Relaxed structures from a DFT study of a Si dangling bond (backed by two Si and one O) near the interface of HfO2 on Si(001)

They can include metastable forms and reference structures, such as a clean host or a free molecule. Learned potentials proposed many of the starting structures, and made any amorphous part.

A reaction's end (H5Hf39O90Si104, charge -1), relaxed in r2SCAN:
238
Lattice="10.8885 0 0 0 10.8885 0 -0.3885 -0.5417 31.6355" pbc="T T T"
O 1.308 9.336 0.111
O 1.167 4.068 0.281
Si 2.453 8.111 0.324
Si 7.618 8.343 0.361
Si 0.158 10.453 0.386
Si 5.303 10.642 0.426
Si 2.389 2.998 0.537
Si 7.464 3.13 0.735
Si 5.86 4.924 0.73
Si 0.016 5.18 0.67
Si 1.227 1.261 1.693
Si 9.317 9.44 1.666
Si 6.518 1.285 1.81
Si 3.836 9.385 1.798
Si 9.316 4.007 1.917
Si 3.978 4.054 1.903
Si 1.223 6.787 1.88
Si 6.692 6.761 1.893
Si 2.563 -0.052 3.147
Si 10.726 2.576 3.138
Si 10.647 8.099 3.147
Si 8.003 10.828 3.083
Si 2.584 5.425 3.218
Si 5.253 8.106 3.182
Si 5.215 2.611 3.263
Si 8.053 5.438 3.288
Si 9.347 1.268 4.517
Si 1.202 3.998 4.499
Si 1.148 9.481 4.489
Si 6.65 9.477 4.494
Si 3.866 1.269 4.602
Si 6.623 4.026 4.554
Si 3.911 6.767 4.589
Si 9.394 6.782 4.624
Si 5.289 -0.075 5.897
Si 10.697 -0.073 5.897
Si 2.527 2.667 5.925
Si 8.003 2.655 5.887
Si 5.265 5.386 5.929
Si 10.763 5.373 5.902
Si 2.516 8.132 5.89
Si 7.985 8.137 5.914
Si 9.37 4.024 7.242
Si 3.905 9.468 7.249
Si 1.161 1.303 7.261
Si 6.637 1.3 7.269
Si 3.898 4.026 7.293
Si 1.204 6.746 7.287
Si 6.633 6.768 7.266
Si 9.346 9.475 7.292
Si 2.549 -0.049 8.596
Si 5.275 2.662 8.639
Si 10.713 2.676 8.625
Si 8.014 5.402 8.591
Si 5.253 8.109 8.623
Si 10.71 8.104 8.641
Si 7.989 -0.052 8.657
Si 2.557 5.394 8.67
Si 3.883 1.298 9.989
Si 9.362 1.33 9.996
Si 1.177 4.022 10.018
Si 6.658 4.061 9.957
Si 9.352 6.733 10.004
Si 3.933 6.755 10.023
Si 1.211 9.48 9.97
Si 6.598 9.467 10.003
Si -0.13 -0.027 11.323
Si 8.017 2.731 11.33
Si 7.945 8.069 11.344
Si 5.225 -0.055 11.364
Si 2.543 2.656 11.379
Si 5.306 5.378 11.364
Si 10.72 5.391 11.39
Si 2.562 8.133 11.351
Si 6.581 1.41 12.614
Si 9.352 9.477 12.574
Si 3.935 4.016 12.712
Si 1.238 6.756 12.713
Si 1.193 1.306 12.782
Si 9.363 4.043 12.782
Si 6.624 6.712 12.795
Si 3.881 9.469 12.777
Si 7.988 0.03 13.8
Si 10.689 8.136 13.951
Si 5.273 2.683 14.123
Si 2.645 5.401 14.083
Si 5.221 8.072 14.132
Si 2.544 -0.044 14.184
Si -0.126 2.712 14.158
Si 7.997 5.358 14.198
Si 6.683 9.582 15.149
Si 9.241 1.306 15.294
Si 9.467 6.757 15.408
Si 1.119 9.409 15.426
Si 1.31 4.083 15.507
Si 3.963 1.294 15.556
Si 6.593 4.014 15.601
Si 3.922 6.712 15.628
Si 8.117 8.338 16.436
Si 10.329 10.596 16.562
Si 5.554 -0.02 16.745
Si 0.337 5.857 16.716
Si 1.985 7.608 16.654
Si 7.686 2.286 16.778
Si 2.91 2.955 16.88
Si 5.141 5.199 17.102
O 9.183 9.48 17.202
O 6.64 1.101 17.321
O 6.983 7.648 17.333
O 4.027 4.012 17.56
O 10.587 0.427 18.022
H 8.388 2.831 17.966
O 5.003 9.892 17.961
H 2.174 8.035 18.058
O -0.017 5.417 18.229
O 2.332 2.315 18.266
O 5.724 5.759 18.528
Hf 5.97 8.013 19.034
Hf 9.225 10.243 19.315
O 7.712 8.998 19.404
Hf 0.994 1.412 19.468
O 1.672 10.308 19.547
O 3.907 7.907 19.583
Hf 3.678 10.02 19.714
O 10.572 2.854 19.783
O 8.087 0.917 19.878
O 4.335 1.082 19.923
O 8.583 6.164 19.854
O 5.979 3.031 20.04
Hf 10.119 4.875 19.983
Hf 3.945 3.19 20.228
O 10.108 8.762 20.323
O 2.484 4.581 20.489
Hf 6.833 4.972 20.453
O 5.492 9.745 20.625
O 8.51 3.794 20.669
O 6.516 7.139 20.736
O 10.485 0.394 20.786
Hf 6.251 0.911 20.777
O 2.09 1.994 21.067
O 4.818 5.079 21.06
Hf 3.342 6.64 21.153
Hf 8.374 7.869 21.182
Hf 9.215 2.025 21.392
Hf 0.862 9.606 21.492
O 0.353 5.308 21.553
O 1.528 7.673 21.585
O 2.958 10.092 21.64
O 7.632 9.926 21.886
O 7.318 1.953 22.185
O 4.046 2.909 22.251
Hf 1.67 3.844 22.3
O 4.433 7.692 22.336
O 9.151 6.389 22.427
O 6.91 4.987 22.495
O 5.242 0.499 22.642
O -0.22 2.856 22.559
Hf 3.195 0.893 22.758
Hf 5.7 9.15 22.771
O 3.041 5.461 22.949
O 10.207 8.778 22.879
Hf 0.176 6.798 23.018
Hf 5.029 4.564 23.239
O 7.419 7.994 23.241
O 1.089 -0.191 23.254
O 9.232 0.8 23.407
O 2.044 2.299 23.689
Hf 8.626 9.787 23.728
Hf 7.854 6.038 24.035
Hf 0.215 1.522 24.107
Hf 6.791 1.52 24.104
O 0.873 5.074 24.073
O 6.024 3.285 24.373
O 1.657 7.762 24.35
O 6.675 10.385 24.427
O 3.311 -0.212 24.496
O 5.743 6.026 24.526
O 9.947 6.69 24.849
O 4.968 8.632 24.76
Hf 2.632 6.027 24.985
O 3.688 4.271 25.124
O 8.561 4.455 25.234
Hf 1.659 9.609 25.285
O 5.125 1.387 25.607
O 0.274 2.905 25.554
O 8.852 9.653 25.714
O 0.739 0.447 25.8
O 7.996 1.537 25.775
Hf 10.539 4.849 25.796
O 7.665 7.094 25.835
Hf 4.778 10.317 25.913
Hf 5.688 7.3 26.105
Hf 4.366 3.021 26.469
O 3.682 6.881 26.503
O 1.429 5.724 26.571
Hf 9.425 7.808 26.586
O 0.341 8.767 26.708
O 3.049 9.546 26.789
Hf 7.819 3.303 26.866
O 5.959 4.181 26.911
O 6.226 9.227 27.058
Hf 8.017 -0.119 27.337
Hf 0.497 1.868 27.384
O 2.511 2.737 27.395
O 9.8 3.417 27.367
O 9.892 6.031 27.521
O 9.824 0.539 27.868
O 4.503 0.349 27.957
O 7.105 1.707 28.043
O 6.147 6.745 28.104
Hf 2.414 6.72 28.189
O 8.913 8.936 28.224
O 1.439 0.264 28.555
O 7.854 4.337 28.747
O 3.722 5.281 28.657
Hf -0.071 9.768 28.714
O 4.757 2.958 28.808
Hf 3.117 9.973 28.841
Hf 5.884 4.901 28.893
Hf 10.106 4.661 29.039
O 1.617 8.525 28.98
O 0.532 3.009 29.122
O 4.314 8.385 29.138
O 6.93 -0.451 29.209
Hf 2.504 3.655 29.236
O 1.214 5.402 29.159
Hf 6.314 8.482 29.191
Hf 5.65 1.173 29.312
O 7.466 7.335 30.461
O 10.188 10.297 30.524
O 4.398 -0.107 30.616
O 2.74 2.319 30.727
O 5.448 4.841 30.811
H 7.28 2.268 30.883
O 9.8 5.116 30.934
H 2.727 5.441 31.091
H 3.025 4.741 31.223
O 6.042 8.962 31.543

A reaction's end (H5Hf39O90Si104, charge -1), relaxed in r2SCAN:
238
Lattice="10.8885 0 0 0 10.8885 0 -0.3885 -0.5417 31.6355" pbc="T T T"
O 1.53 9.671 0.026
O 1.253 4.298 0.356
Si 7.68 8.411 0.392
Si 0.191 10.588 0.372
Si 5.378 10.72 0.451
Si 2.405 3.143 0.593
Si 10.79 5.195 0.632
Si 2.357 8.366 0.606
Si 7.487 3.167 0.75
Si 5.9 4.977 0.724
Si 1.232 1.383 1.703
Si 0.781 7.061 1.668
Si 9.376 9.523 1.677
Si 6.568 1.333 1.865
Si 4.079 4.056 1.929
Si 6.737 6.812 1.896
Si 3.934 9.501 1.895
Si 9.317 4.021 1.976
H 1.923 6.166 2.494
Si 8.057 0.017 3.098
Si 2.563 0.042 3.173
Si 10.747 2.627 3.188
Si 5.315 8.133 3.223
Si 5.269 2.632 3.307
Si 8.067 5.489 3.316
Si 10.568 8.244 3.253
Si 2.864 5.258 3.452
Si 1.181 9.546 4.537
Si 6.703 9.536 4.516
Si 3.892 1.324 4.645
Si 9.381 1.317 4.573
Si 1.222 4.013 4.575
Si 6.65 4.071 4.598
Si 4.005 6.835 4.69
Si 9.395 6.821 4.683
Si 5.322 -0.038 5.912
Si 10.724 -0.02 5.946
Si 8.036 2.698 5.922
Si 10.791 5.425 5.932
Si 2.548 8.181 5.92
Si 2.554 2.701 5.982
Si 5.316 5.424 6
Si 7.997 8.183 5.956
Si 1.194 1.335 7.315
Si 6.665 1.335 7.293
Si 3.932 4.06 7.337
Si 9.409 4.059 7.271
Si 1.234 6.789 7.314
Si 6.676 6.802 7.327
Si 3.95 9.502 7.276
Si 9.377 9.508 7.323
Si 2.588 -0.029 8.624
Si 8.068 5.435 8.626
Si 8.014 -0.02 8.676
Si 5.304 2.689 8.664
Si 10.738 2.709 8.655
Si 2.586 5.427 8.694
Si 5.279 8.139 8.653
Si 10.738 8.135 8.664
Si 3.913 1.325 10.013
Si 9.383 1.36 10.018
Si 1.204 4.053 10.043
Si 6.69 4.09 9.974
Si 3.959 6.784 10.048
Si 9.394 6.763 10.04
Si 1.24 9.503 9.993
Si 6.624 9.497 10.026
Si -0.108 -0.003 11.332
Si 8.039 2.755 11.346
Si 5.248 -0.032 11.383
Si 2.568 2.68 11.392
Si -0.14 5.416 11.416
Si 5.329 5.398 11.373
Si 7.971 8.092 11.359
Si 2.582 8.154 11.371
Si 6.6 1.432 12.628
Si 9.378 9.498 12.583
Si 3.964 4.031 12.726
Si 1.269 6.77 12.737
Si 1.214 1.328 12.791
Si 9.387 4.061 12.796
Si 6.646 6.729 12.804
Si 3.903 9.488 12.792
Si 8.007 0.047 13.797
Si 10.707 8.149 13.949
Si 5.287 2.693 14.133
Si 2.674 5.408 14.095
Si 5.239 8.082 14.137
Si 2.558 -0.029 14.189
Si -0.108 2.726 14.166
Si 8.015 5.37 14.202
Si 6.698 9.597 15.144
Si 9.252 1.32 15.296
Si 9.487 6.769 15.404
Si 1.132 9.42 15.425
Si 1.33 4.093 15.517
Si 3.975 1.302 15.567
Si 6.61 4.021 15.605
Si 3.942 6.722 15.639
Si 8.125 8.34 16.419
Si 10.337 10.6 16.545
Si 1.998 7.62 16.65
Si 5.566 -0.019 16.743
Si 0.352 5.871 16.709
Si 7.694 2.287 16.781
Si 2.925 2.963 16.892
Si 5.156 5.198 17.099
O 9.188 9.485 17.197
O 6.649 1.101 17.332
O 6.997 7.645 17.326
O 4.044 4.015 17.587
O 10.593 0.428 18.013
H 8.393 2.831 17.973
O 5.015 9.883 17.963
H 2.178 8.056 18.054
O -0.011 5.421 18.224
O 2.364 2.33 18.3
O 5.747 5.755 18.531
Hf 5.973 7.996 19.013
Hf 9.225 10.229 19.289
Hf 0.989 1.396 19.447
O 7.706 8.989 19.403
O 1.667 10.292 19.536
O 3.905 7.882 19.573
Hf 3.672 9.992 19.691
O 10.569 2.839 19.777
O 8.572 6.154 19.84
O 8.079 0.894 19.872
O 4.321 1.056 19.923
O 5.961 3.011 20.023
Hf 10.108 4.861 19.954
Hf 3.927 3.164 20.181
O 10.104 8.744 20.296
Hf 6.817 4.958 20.427
O 2.467 4.553 20.477
O 8.493 3.776 20.64
O 5.474 9.725 20.623
O 6.507 7.13 20.735
O 10.478 0.378 20.772
Hf 6.24 0.889 20.759
O 4.801 5.059 21.039
O 2.074 1.962 21.064
Hf 3.33 6.614 21.129
Hf 8.369 7.852 21.161
Hf 9.2 2.011 21.365
O 0.334 5.279 21.535
Hf 0.85 9.581 21.466
O 1.51 7.646 21.574
O 2.945 10.066 21.626
O 7.603 9.908 21.886
O 7.302 1.939 22.166
O 4.033 2.88 22.227
Hf 1.653 3.807 22.273
O 4.409 7.664 22.326
O 9.124 6.356 22.409
O 6.885 4.956 22.479
O 5.233 0.477 22.637
O -0.236 2.825 22.55
Hf 3.187 0.869 22.733
Hf 5.681 9.117 22.75
O 10.171 8.741 22.846
O 3.026 5.429 22.929
Hf 0.148 6.767 22.992
Hf 5.01 4.523 23.213
O 7.398 7.968 23.237
O 1.064 -0.246 23.25
O 9.211 0.769 23.39
O 2.029 2.258 23.675
Hf 8.607 9.758 23.71
O 0.848 5.04 24.049
Hf 7.816 6.017 24.007
Hf 0.199 1.478 24.078
Hf 6.765 1.485 24.072
O 1.628 7.722 24.343
O 6.011 3.255 24.377
O 6.648 10.351 24.43
O 3.29 -0.255 24.484
O 5.703 5.993 24.51
O 9.915 6.657 24.827
O 4.945 8.587 24.758
Hf 2.607 5.978 24.945
O 3.649 4.219 25.091
O 8.525 4.42 25.191
Hf 1.646 9.57 25.265
O 0.239 2.857 25.532
O 5.1 1.349 25.582
O 7.971 1.501 25.747
O 8.839 9.611 25.697
O 0.713 0.397 25.785
Hf 10.49 4.797 25.75
O 7.629 7.042 25.838
Hf 4.77 10.279 25.892
Hf 5.654 7.256 26.103
Hf 4.33 2.975 26.433
O 1.39 5.639 26.535
O 3.637 6.818 26.496
Hf 9.394 7.77 26.565
O 0.327 8.709 26.713
Hf 7.747 3.286 26.81
O 3.041 9.488 26.784
O 5.885 4.183 26.883
O 6.213 9.203 27.048
Hf 7.982 -0.136 27.297
O 9.732 3.351 27.33
Hf 0.449 1.813 27.354
O 2.468 2.686 27.358
O 9.867 5.978 27.483
O 4.466 0.328 27.944
O 9.798 0.48 27.851
O 7.064 1.699 27.995
Hf 2.288 6.647 28.112
O 6.089 6.739 28.125
O 8.878 8.887 28.212
O 1.406 0.212 28.554
O 7.787 4.323 28.688
O 3.633 5.285 28.706
Hf -0.102 9.722 28.709
O 4.699 2.947 28.772
Hf 3.101 9.921 28.811
Hf 5.822 4.886 28.873
Hf 10.036 4.586 28.986
O 1.616 8.445 28.966
O 0.486 2.953 29.093
O 6.927 -0.438 29.18
Hf 2.454 3.618 29.177
O 1.143 5.355 29.176
Hf 6.366 8.484 29.201
Hf 5.617 1.164 29.283
O 4.379 8.472 29.272
O 7.52 7.385 30.494
O 10.136 10.286 30.507
O 4.449 -0.004 30.673
O 2.733 2.464 30.77
O 5.398 4.859 30.798
H 7.325 2.287 30.907
O 9.643 4.939 30.873
H 2.62 7.077 31.128
O 6.102 9.027 31.576

A reaction's end (H5Hf39O90Si104, charge -1), relaxed in r2SCAN:
238
Lattice="10.8885 0 0 0 10.8885 0 -0.3885 -0.5417 31.6355" pbc="T T T"
O 1.194 4.119 0.255
O 1.431 9.27 0.275
Si 7.63 8.354 0.369
Si 0.262 10.37 0.418
Si 5.34 10.676 0.427
Si 2.411 3.052 0.54
Si 2.611 7.968 0.582
Si 7.428 3.17 0.727
Si 5.803 4.971 0.735
Si -0.006 5.17 0.66
H 3.721 6.843 0.867
Si 1.242 1.284 1.668
Si 9.335 9.451 1.666
Si 6.538 1.31 1.817
Si 3.902 9.458 1.837
Si 9.305 3.995 1.906
Si 3.97 4.093 1.929
Si 1.156 6.748 1.925
Si 6.688 6.778 1.893
Si 2.564 -0.009 3.146
Si 8.019 -0.05 3.084
Si 10.734 2.576 3.129
Si 5.28 8.127 3.204
Si 10.623 8.115 3.165
Si 5.214 2.623 3.261
Si 2.564 5.427 3.251
Si 8.059 5.448 3.274
Si 9.357 1.277 4.519
Si 1.197 3.991 4.521
Si 6.628 4.037 4.547
Si 1.155 9.498 4.482
Si 6.673 9.491 4.514
Si 3.878 1.281 4.613
Si 3.912 6.785 4.587
Si 9.392 6.779 4.638
Si 5.3 -0.066 5.907
Si 10.705 -0.065 5.899
Si 2.531 2.667 5.938
Si 8.007 2.666 5.885
Si 5.268 5.397 5.924
Si 10.762 5.373 5.916
Si 2.519 8.148 5.89
Si 7.995 8.144 5.929
Si 1.164 1.306 7.272
Si 6.644 1.311 7.274
Si 3.904 4.036 7.294
Si 9.368 4.029 7.253
Si 1.209 6.755 7.287
Si 6.633 6.773 7.27
Si 3.91 9.477 7.254
Si 9.358 9.482 7.299
Si 2.553 -0.044 8.604
Si 5.28 2.67 8.643
Si 10.714 2.68 8.632
Si 8.013 5.408 8.598
Si 5.255 8.114 8.627
Si 10.717 8.11 8.648
Si 7.995 -0.045 8.66
Si 2.562 5.402 8.671
Si 3.888 1.305 9.993
Si 9.366 1.333 10.003
Si 1.181 4.028 10.02
Si 6.66 4.066 9.965
Si 9.355 6.738 10.008
Si 3.937 6.759 10.028
Si 1.216 9.484 9.978
Si 6.602 9.473 10.005
Si -0.127 -0.024 11.329
Si 8.02 2.735 11.336
Si 7.947 8.073 11.348
Si 5.229 -0.051 11.368
Si 2.546 2.661 11.383
Si 5.308 5.382 11.37
Si 10.723 5.394 11.393
Si 2.565 8.136 11.358
Si 6.583 1.413 12.618
Si 9.355 9.48 12.578
Si 3.937 4.019 12.718
Si 1.24 6.758 12.717
Si 1.197 1.31 12.786
Si 9.366 4.046 12.786
Si 6.626 6.716 12.799
Si 3.884 9.472 12.782
Si 7.989 0.032 13.803
Si 10.69 8.137 13.955
Si 5.274 2.684 14.128
Si 2.646 5.402 14.089
Si 5.223 8.073 14.137
Si 2.545 -0.043 14.189
Si -0.124 2.714 14.162
Si 7.999 5.359 14.201
Si 6.685 9.583 15.151
Si 9.242 1.308 15.297
Si 9.469 6.757 15.412
Si 1.12 9.409 15.43
Si 1.311 4.084 15.513
Si 3.964 1.295 15.562
Si 6.595 4.015 15.605
Si 3.923 6.713 15.634
Si 8.115 8.335 16.437
Si 10.327 10.594 16.562
Si 5.556 -0.022 16.748
Si 0.338 5.857 16.721
Si 1.985 7.608 16.659
Si 7.687 2.285 16.783
Si 2.911 2.955 16.886
Si 5.142 5.197 17.107
O 9.18 9.478 17.203
O 6.642 1.099 17.325
O 6.98 7.644 17.333
O 4.029 4.011 17.568
O 10.583 0.425 18.023
H 8.389 2.827 17.972
O 5.005 9.888 17.963
H 2.172 8.037 18.063
O -0.017 5.415 18.233
O 2.334 2.317 18.273
O 5.726 5.755 18.534
Hf 5.971 8.004 19.036
Hf 9.221 10.239 19.314
O 7.712 8.989 19.404
Hf 0.99 1.407 19.466
O 1.671 10.303 19.543
O 3.907 7.9 19.582
Hf 3.677 10.012 19.71
O 10.567 2.847 19.782
O 8.081 0.91 19.885
O 4.33 1.076 19.924
O 8.577 6.156 19.852
O 5.974 3.025 20.042
Hf 10.114 4.867 19.983
Hf 3.939 3.184 20.22
O 10.108 8.755 20.315
O 2.48 4.575 20.487
Hf 6.83 4.965 20.457
O 5.49 9.74 20.624
O 8.504 3.786 20.671
O 6.515 7.133 20.744
O 10.482 0.387 20.785
Hf 6.244 0.909 20.78
O 2.085 1.986 21.067
O 4.814 5.074 21.06
Hf 3.338 6.634 21.15
Hf 8.376 7.862 21.181
Hf 9.209 2.016 21.393
Hf 0.859 9.596 21.485
O 0.349 5.297 21.553
O 1.523 7.663 21.581
O 2.954 10.082 21.635
O 7.632 9.911 21.883
O 7.311 1.949 22.194
O 4.039 2.902 22.246
Hf 1.668 3.834 22.298
O 4.427 7.686 22.335
O 9.144 6.373 22.424
O 6.902 4.961 22.503
O 5.238 0.489 22.641
O -0.222 2.847 22.557
Hf 3.192 0.881 22.754
Hf 5.7 9.138 22.768
O 3.035 5.458 22.945
O 10.2 8.763 22.869
Hf 0.17 6.786 23.014
Hf 5.014 4.557 23.237
O 7.419 7.982 23.244
O 1.086 -0.205 23.251
O 9.234 0.788 23.399
O 2.042 2.287 23.688
Hf 8.625 9.777 23.725
Hf 7.847 6.026 24.032
Hf 0.211 1.51 24.099
Hf 6.785 1.508 24.112
O 0.871 5.066 24.074
O 1.652 7.754 24.344
O 5.971 3.261 24.399
O 6.678 10.374 24.418
O 3.311 -0.224 24.493
O 5.739 6.014 24.523
O 9.941 6.678 24.846
O 4.971 8.614 24.762
Hf 2.624 6.024 24.985
O 3.674 4.273 25.109
O 8.556 4.441 25.228
Hf 1.657 9.599 25.277
O 0.262 2.893 25.546
O 5.142 1.351 25.617
O 8.847 9.641 25.712
O 0.727 0.429 25.793
O 8.001 1.535 25.768
Hf 10.533 4.837 25.792
O 7.661 7.073 25.84
Hf 4.773 10.293 25.918
Hf 5.686 7.281 26.112
Hf 4.398 3.018 26.425
O 3.677 6.864 26.514
O 1.425 5.708 26.575
Hf 9.417 7.795 26.585
O 0.335 8.748 26.692
O 3.044 9.532 26.787
Hf 7.821 3.301 26.872
O 5.965 4.198 26.902
O 6.224 9.211 27.058
Hf 8.016 -0.126 27.332
Hf 0.493 1.851 27.372
O 2.522 2.717 27.351
O 9.8 3.411 27.366
O 9.896 6.02 27.525
O 9.819 0.534 27.875
O 4.503 0.327 27.961
O 7.105 1.703 28.032
O 6.139 6.74 28.115
Hf 2.399 6.704 28.192
O 8.91 8.929 28.218
O 1.443 0.261 28.545
O 3.714 5.281 28.69
Hf -0.063 9.751 28.693
O 4.754 2.951 28.761
O 7.849 4.326 28.752
Hf 3.116 9.963 28.842
Hf 5.883 4.896 28.899
Hf 10.121 4.647 29.039
O 1.618 8.517 28.951
O 0.546 2.986 29.105
O 6.933 -0.449 29.202
Hf 2.524 3.629 29.175
O 1.225 5.372 29.175
O 4.322 8.393 29.171
Hf 6.321 8.48 29.2
Hf 5.649 1.172 29.304
O 7.466 7.333 30.469
O 10.292 10.171 30.539
O 4.41 -0.08 30.625
O 2.796 2.412 30.74
O 5.391 4.837 30.802
H 2.409 7.175 30.757
H 7.244 2.278 30.877
O 9.784 5.113 30.924
O 6.065 8.984 31.541

A reaction's end (H5Hf39O90Si104, charge -1), relaxed in r2SCAN:
238
Lattice="10.8885 0 0 0 10.8885 0 -0.3885 -0.5417 31.6355" pbc="T T T"
O 1.174 4.118 0.279
Si 7.552 8.381 0.403
Si 0.026 10.45 0.36
Si 5.298 10.77 0.382
Si 2.379 3.026 0.53
Si 2.188 8.25 0.547
Si 7.432 3.136 0.74
Si 5.814 4.915 0.72
Si 10.858 5.164 0.672
Si 3.523 9.868 1.494
Si 1.212 1.236 1.629
Si 9.235 9.476 1.704
Si 6.501 1.309 1.85
Si 9.289 3.99 1.932
Si 3.948 4.063 1.917
Si 6.719 6.708 1.895
Si 1.14 6.737 1.971
H 4.538 8.738 2.376
Si 7.955 -0.047 3.13
Si 10.682 2.544 3.099
Si 2.469 0.054 3.207
Si 10.595 8.136 3.179
Si 5.196 2.637 3.285
Si 2.57 5.404 3.26
Si 8.06 5.426 3.299
Si 5.411 7.863 3.392
Si 9.326 1.268 4.541
Si 1.158 3.965 4.498
Si 1.133 9.488 4.52
Si 3.859 1.291 4.637
Si 6.616 4.033 4.581
Si 6.653 9.467 4.56
Si 3.883 6.692 4.692
Si 9.37 6.782 4.654
Si 5.264 -0.082 5.917
Si 10.673 -0.072 5.923
Si 7.992 2.648 5.907
Si 2.503 2.672 5.946
Si 10.749 5.359 5.908
Si 2.501 8.125 5.914
Si 5.256 5.348 6
Si 7.978 8.136 5.962
Si 1.149 1.296 7.279
Si 6.629 1.285 7.284
Si 3.888 3.993 7.342
Si 9.357 4.019 7.26
Si 1.195 6.724 7.3
Si 6.623 6.758 7.301
Si 3.888 9.463 7.271
Si 9.346 9.466 7.331
Si 2.535 -0.057 8.613
Si 10.702 2.67 8.639
Si 8.008 5.393 8.612
Si 5.243 8.102 8.642
Si 7.981 -0.059 8.676
Si 5.264 2.623 8.668
Si 2.55 5.384 8.689
Si 10.713 8.086 8.661
Si 3.873 1.273 10.018
Si 9.353 1.323 10.011
Si 1.17 4.012 10.034
Si 6.649 4.044 9.969
Si 3.927 6.745 10.039
Si 9.348 6.721 10.022
Si 1.208 9.466 9.988
Si 6.59 9.459 10.021
Si -0.136 -0.037 11.331
Si 8.012 2.723 11.343
Si 5.219 -0.069 11.387
Si 2.537 2.644 11.392
Si 5.302 5.368 11.371
Si 10.717 5.382 11.405
Si 2.559 8.124 11.368
Si 7.94 8.058 11.354
Si 6.576 1.401 12.625
Si 9.348 9.467 12.582
Si 3.933 4.005 12.721
Si 1.239 6.743 12.726
Si 1.19 1.294 12.79
Si 9.362 4.033 12.794
Si 6.622 6.699 12.804
Si 3.881 9.455 12.796
Si 7.987 0.022 13.803
Si 10.689 8.129 13.953
Si 5.27 2.673 14.13
Si 2.647 5.39 14.091
Si 5.223 8.057 14.143
Si 2.543 -0.052 14.191
Si -0.125 2.702 14.165
Si 7.997 5.349 14.204
Si 6.685 9.573 15.151
Si 9.239 1.299 15.296
Si 9.471 6.749 15.409
Si 1.119 9.401 15.429
Si 1.313 4.072 15.515
Si 3.963 1.285 15.566
Si 6.594 4.005 15.605
Si 3.923 6.701 15.638
Si 8.124 8.332 16.433
Si 10.333 10.59 16.556
Si 5.559 -0.027 16.745
Si 0.341 5.85 16.713
Si 1.985 7.6 16.657
Si 7.687 2.277 16.781
Si 2.919 2.951 16.889
Si 5.148 5.191 17.106
O 9.187 9.476 17.206
O 6.643 1.092 17.331
O 6.995 7.642 17.339
O 4.037 4.004 17.581
O 10.595 0.425 18.018
H 8.39 2.823 17.968
O 5.011 9.883 17.965
H 2.167 8.026 18.063
O -0.014 5.414 18.23
O 2.351 2.32 18.287
O 5.736 5.754 18.532
Hf 5.977 8.011 19.027
Hf 9.23 10.241 19.306
O 7.715 8.999 19.406
Hf 0.996 1.408 19.461
O 1.678 10.306 19.544
O 3.912 7.903 19.578
Hf 3.684 10.015 19.705
O 10.578 2.852 19.783
O 8.093 0.915 19.879
O 4.337 1.077 19.924
O 8.588 6.166 19.853
O 5.979 3.028 20.034
Hf 10.123 4.874 19.977
Hf 3.945 3.185 20.202
O 10.114 8.76 20.314
Hf 6.835 4.972 20.44
O 2.488 4.579 20.483
O 5.494 9.743 20.623
O 8.51 3.792 20.657
O 6.521 7.141 20.737
O 10.491 0.392 20.782
Hf 6.255 0.912 20.77
O 2.093 1.989 21.066
O 4.822 5.079 21.052
Hf 3.346 6.638 21.139
Hf 8.381 7.866 21.171
Hf 9.219 2.025 21.382
O 0.359 5.305 21.549
Hf 0.868 9.605 21.483
O 1.532 7.671 21.579
O 2.962 10.09 21.636
O 7.631 9.927 21.885
O 7.319 1.961 22.179
O 4.053 2.908 22.24
Hf 1.678 3.838 22.289
O 4.434 7.69 22.328
O 9.156 6.385 22.423
O 6.915 4.981 22.489
O 5.25 0.495 22.638
O -0.213 2.855 22.554
Hf 3.204 0.894 22.745
Hf 5.704 9.144 22.757
O 3.048 5.463 22.937
O 10.207 8.774 22.867
Hf 0.179 6.797 23.007
Hf 5.033 4.563 23.222
O 7.426 7.994 23.24
O 1.092 -0.2 23.253
O 9.24 0.796 23.39
O 2.052 2.294 23.685
Hf 8.632 9.787 23.715
Hf 7.854 6.041 24.023
Hf 0.22 1.517 24.091
Hf 6.797 1.524 24.095
O 0.883 5.077 24.069
O 1.663 7.765 24.345
O 6.019 3.291 24.39
O 6.685 10.388 24.431
O 3.319 -0.219 24.488
O 5.748 6.028 24.514
O 9.959 6.695 24.846
O 4.979 8.622 24.752
Hf 2.64 6.032 24.964
O 3.689 4.277 25.1
O 8.574 4.459 25.213
Hf 1.672 9.612 25.277
O 0.267 2.903 25.541
O 5.14 1.38 25.575
O 8.874 9.649 25.705
O 0.75 0.445 25.791
O 8.016 1.555 25.75
Hf 10.544 4.849 25.782
O 7.676 7.083 25.842
Hf 4.8 10.314 25.891
Hf 5.7 7.295 26.102
Hf 4.398 3.027 26.42
O 3.686 6.875 26.498
O 1.438 5.713 26.562
Hf 9.442 7.812 26.581
O 0.369 8.756 26.724
Hf 7.826 3.327 26.844
O 3.067 9.539 26.785
O 5.964 4.218 26.898
O 6.235 9.222 27.049
Hf 8.04 -0.114 27.316
O 2.526 2.738 27.349
Hf 0.499 1.868 27.362
O 9.799 3.427 27.361
O 9.911 6.034 27.519
O 9.847 0.533 27.849
O 4.526 0.37 27.91
O 7.154 1.728 28.012
Hf 2.384 6.731 28.148
O 6.136 6.766 28.117
O 8.939 8.939 28.223
O 1.451 0.274 28.551
O 7.847 4.358 28.742
O 3.704 5.328 28.694
Hf -0.057 9.773 28.734
O 4.756 2.985 28.752
Hf 3.141 10.005 28.814
Hf 5.883 4.919 28.891
Hf 10.117 4.666 29.035
O 1.65 8.534 29.001
O 0.551 3.021 29.093
O 6.956 -0.431 29.177
Hf 2.523 3.661 29.169
O 1.226 5.418 29.187
O 4.331 8.438 29.196
Hf 6.32 8.509 29.193
Hf 5.681 1.21 29.256
O 10.158 -0.484 30.503
O 4.494 0.017 30.549
O 7.427 7.38 30.504
O 2.77 2.439 30.729
O 5.375 4.843 30.801
H 7.241 2.247 30.889
O 9.779 5.113 30.929
H 2.528 7.02 31.079
O 0.487 8.534 31.626
O 5.974 8.997 31.588
